Computed values

Q: What does GGA-PBEsol give for HgZn3S3Se (R3m)?
A: The elastic stiffness c13 is 44.25 GPa, the elastic stiffness c33 is 120.5 GPa, the elastic stiffness c44 is 22.93 GPa, the Poisson's ratio (Voigt–Reuss–Hill average) is 0.332, the v$_L$ (polycrystal) is 4.363 km s⁻¹ and the polycrystalline transverse sound velocity is 2.190 km s⁻¹.

Q: What does rVV10 give for VSTe (R$\bar{3}$m, no. 166)?
A: The elastic stiffness c13 is 12.16 GPa, the elastic stiffness c33 is 45.03 GPa, the elastic stiffness c44 is 10.45 GPa, the maximum site-projected spin moment is 1.129 μ_B and the Poisson's ratio (Voigt–Reuss–Hill average) is 0.285.